Calculated properties

crystal & system & theory & remark & result \\
\hline
amorphous phase of In-Ga-Zn-O with 2:1:3 cation stoichiometry & O atom (bonded to 2 In and 2 Zn; 3.60 Å from the defect) at an O vacancy holding one H (charge +1; as H on metal; the missing O was bonded to 3 In and 1 Zn; nearest metals In at 2.0 Å, In at 2.1 Å, Zn at 2.5 Å, In at 2.6 Å and Zn at 3.2 Å) & r2SCAN & not checked against measurements; a learned potential made the glass; without the cell's charged background, about 0.2 eV higher per unit of positive charge; with the core hole its sign may differ & O 1s BE shift (initial state only) vs. mean O BE of the defect-free film -0.20 eV; initial-state contribution to the O 1s binding energy shift, referenced to the same atom with no defect present 0.22 eV \\
amorphous gallium-zinc oxide (5:1 Ga:Zn) & O atom (neighbours Ga at 1.82 Å (which has 4 O), Zn at 1.91 Å (4 O), Ga at 1.92 Å (5 O)), defect-free, quenched sample 4 & r2SCAN & not checked against measurements; a learned potential made the glass & O 1s BE shift (initial state only) vs. mean O BE of the defect-free film -0.43 eV \\
amorphous indium-gallium oxide (1:2 In:Ga) & O atom (bonded to 3 In and 1 Ga; 3.77 Å from the defect) at interstitial H (charge +1; as a hydroxyl; nearest metals Ga at 2.5 Å, Ga at 2.6 Å, Ga at 2.8 Å, Ga at 2.9 Å and In at 3.1 Å) & r2SCAN & not checked against measurements; a learned potential made the glass; includes a lasting rearrangement of the glass; without the cell's charged background, about 0.2 eV higher per unit of positive charge; with the core hole its sign may differ & O 1s BE shift (initial state only) vs. mean O BE of the defect-free film 0.29 eV; initial-state contribution to the O 1s binding energy shift, referenced to the same atom with no defect present 0.17 eV \\
Ga2O3 with an amorphous structure & O atom (bonded to 3 Ga; 2.74 Å from the defect) at interstitial H (charge -1; as a hydroxyl; nearest metals Ga at 2.4 Å, Ga at 2.6 Å, Ga at 3.0 Å, Ga at 3.4 Å and Ga at 3.4 Å) & r2SCAN & not checked against measurements; a learned potential made the glass; metals trap two of the electrons; includes a lasting rearrangement of the glass; without the cell's charged background, about 0.2 eV higher per unit of positive charge; with the core hole its sign may differ & O 1s BE shift (initial state only) vs. mean O BE of the defect-free film 0.11 eV; initial-state contribution to the O 1s binding energy shift, referenced to the same atom with no defect present -0.07 eV \\
amorphous indium-gallium oxide (1:5 In:Ga) & O atom (bonded to 2 In and 1 Ga; 3.85 Å from the defect) at an O vacancy (charge 0; the missing O was bonded to 2 In and 2 Ga; nearest metals Ga at 1.0 Å, Ga at 2.2 Å, In at 2.2 Å, In at 2.8 Å and Ga at 3.2 Å) & r2SCAN & not checked against measurements; a learned potential made the glass; with the core hole its sign may differ & O 1s BE shift (initial state only) vs. mean O BE of the defect-free film -0.16 eV; initial-state contribution to the O 1s binding energy shift, referenced to the same atom with no defect present -0.08 eV \\
amorphous phase of In-Ga-Zn-O with 1:2:1 cation stoichiometry & O atom (bonded to 2 Ga and 1 Zn; 3.91 Å from the defect) at an O vacancy (charge +2; the missing O was bonded to 2 In, 1 Ga and 1 Zn; nearest metals In at 2.3 Å, In at 2.5 Å, Ga at 2.5 Å, Zn at 2.5 Å and In at 3.3 Å) & r2SCAN & not checked against measurements; a learned potential made the glass; without the cell's charged background, about 0.2 eV higher per unit of positive charge; with the core hole its sign may differ & O 1s BE shift (initial state only) vs. mean O BE of the defect-free film -0.23 eV; initial-state contribution to the O 1s binding energy shift, referenced to the same atom with no defect present -0.07 eV \\
amorphous phase of In-Ga-Zn-O with 1:1:2 cation stoichiometry & O atom (bonded to 1 In, 1 Ga and 1 Zn; 2.69 Å from the defect) at interstitial H (charge +1; as a hydroxyl; nearest metals Zn at 2.5 Å, Zn at 2.5 Å, In at 2.7 Å, In at 2.7 Å and In at 2.7 Å) & r2SCAN & not checked against measurements; a learned potential made the glass; includes a lasting rearrangement of the glass; without the cell's charged background, about 0.2 eV higher per unit of positive charge; with the core hole its sign may differ & O 1s BE shift (initial state only) vs. mean O BE of the defect-free film -0.70 eV; initial-state contribution to the O 1s binding energy shift, referenced to the same atom with no defect present 0.00 eV \\
amorphous indium-zinc oxide (1:2 In:Zn) & O atom (bonded to 1 In and 3 Zn; 2.97 Å from the defect) at an O vacancy holding one H (charge +1; as H on metal; the missing O was bonded to 2 In and 2 Zn; nearest metals Zn at 1.9 Å, In at 2.3 Å, Zn at 2.6 Å, In at 2.7 Å and Zn at 3.1 Å) & r2SCAN & not checked against measurements; a learned potential made the glass; without the cell's charged background, about 0.2 eV higher per unit of positive charge; with the core hole its sign may differ & O 1s BE shift (initial state only) vs. mean O BE of the defect-free film 0.24 eV; initial-state contribution to the O 1s binding energy shift, referenced to the same atom with no defect present 0.26 eV \\